{"formula": "monoclinic HfO2", "case": "Li-on-Hf substitution, net spin 1 μB at charge -2 and 0 μB at charge -3", "xc": "HISS", "remark": "one charge is never the lowest (negative U); such barriers missed their lab check, and real ones can be far lower", "classical barrier to electron trapping by the defect in charge state -2, from configuration-coordinate curves [eV]": 1.55, "Marcus-theory energy barrier to electron capture, initial charge -2 [eV]": 1.37}